DFT results

orthorhombic FeCoB in #46 (biaxially strained by -3% in the (001) plane) was studied in DFT (PBE), where its net spin moment equals 1.0 μB per atom.
TaMnPtAl in F-43m was studied in WC, where its net spin moment equals 0.2 μB per atom.
Within HSE06 hybrid DFT, monoclinic Pd2CoNiO4 in #12 is found to have a net spin moment of 0.2 μB per atom.
Within DFT (PBEsol), a nanosheet of TiCl3 is found to have a net spin moment of 0.2 μB per atom.
trigonal Fe3Ir6GeSi2 in #164 (cell parameters taken from Fe3Co6GeSi2) was studied in DFT (PBEsol), where its net spin moment equals 0.8 μB per atom.
monoclinic FeNiO2 in #12 was studied in DFT (PBE), where its net spin moment equals 0.0 μB per atom.
Within PW91, WTaIr2Co4 in Amm2 (remark: doubtful) is found to have a net spin moment of 0.1 μB per atom.
Within LDA+U, Ca3MnO4 in C2/m (+1% biaxial strain in the (010) plane, other dimensions held) is found to have a net spin moment of 0.6 μB per atom.
tetragonal Ni5Pd3 in #139 (biaxially strained by -0.5% in the (001) plane) was studied in DFT (PBEsol), where its net spin moment equals 0.6 μB per atom.
Within r2SCAN meta-GGA, La2MnSnO6 in Fm-3m (at 10 GPa) is found to have a net spin moment of 0.5 μB per atom.
Fe5Pt3Ni4 in Pm (+2.4% biaxial strain in the (001) plane, other dimensions held) was studied in DFT (PBEsol), where its net spin moment equals 1.5 μB per atom.
Within DFT (PBE), rhombohedral MnGeO3 in #161 (biaxially strained by -2.4% in the (0001) plane) is found to have a net spin moment of 0.0 μB per atom.
trigonal VMoS3Se in #156 (cell parameters taken from NbMoS3Se) was studied in r2SCAN+rVV10, where its net spin moment equals 0.2 μB per atom.
monoclinic La8Co4O17 in #5 was studied in r2SCAN meta-GGA, where its net spin moment equals 0.3 μB per atom.
cubic Co2BeGa in #225 (cell parameters taken from Co2MnGa) was studied in MS2, where its net spin moment equals 0.0 μB per atom.
tetragonal Fe2Co2PtNi in #99 (biaxially strained by -2.4% in the (001) plane) was studied in DFT (PBE), where its net spin moment equals 1.7 μB per atom.
orthorhombic TiAu in #51 (at 9 gigapascals) was studied in SCAN, where its net spin moment equals 0.5 μB per atom.
AgBiVO4 in P4322 was studied in r2SCAN meta-GGA, where its net spin moment equals 0.1 μB per atom.
Within r2SCAN meta-GGA, MnVSi2 in P21 is found to have a net spin moment of 0.5 μB per atom.
orthorhombic Mn2Ni2N in #65 (at 12 gigapascals) was studied in WC, where its net spin moment equals 1.2 μB per atom.
Within DFT (PBEsol), tetragonal SrVBi2 in #139 is found to have a net spin moment of 0.7 μB per atom.
Within r2SCAN meta-GGA, a nanosheet of MnMgSSe (cell parameters taken from MnFeSSe) is found to have a net spin moment of 1.2 μB per atom.
Within DFT (PBEsol), TiCrN2 in P2/m (+4.5% shear strain between [001] and [010]) is found to have a net spin moment of 0.5 μB per atom.
Within DFT (PBE), cubic Sn2HfRuO6 in #225 is found to have a net spin moment of 0.2 μB per atom.